Computed values

We ran MS-B86bl on Pd$_{8}$Zn$_{3}$ in C2/m and found that its density of states within about 0.4 eV of the Fermi energy is 0.791 states/eV per atom.

We ran BEEF-vdW on a substitutional indium impurity at the zinc site in Mg$_{5}$Zn$_{4}$ in I4/mmm (1/12 substitution) and found that its density of states within about 0.4 eV of the Fermi energy is 0.354 states/eV per atom.

When a neutral missing silicon atom (site 7 of 7) in Si$_{7}$C$_{3}$Ge$_{4}$ in Cm (42-atom supercell) is calculated with hybrid DFT (HSE06), the density of states within about 0.4 eV of the Fermi energy is 0.153 states/eV per atom.

We ran DFT (r2SCAN) on a neutral missing nitrogen atom in Mo$_{2}$AlN in P6$_{3}$/mmc (32-atom supercell) and found that its density of states within about 0.4 eV of the Fermi energy is 0.611 states/eV per atom.